DFT results

With r²SCAN, we obtain for NbF2 [P42/mnm] a net magnetic moment μ of 1.0 μB/atom.
With r2SCAN+D4, we obtain for monoclinic C₂N₂S₂ [No. 5] a net magnetic moment μ of 0.0 μB/atom.